Computed values

compound & symmetry & functional & computed least direct gap [eV] & computed band gap with spin-orbit coupling [eV] \\
\hline
Hg$_{3}$MoO$_{4}$ & P2/c & HSE06 & 1.40 & 1.35 \\
InAlTe$_{2}$ICl & P3m1 & HSE06 & 2.15 & 1.79 \\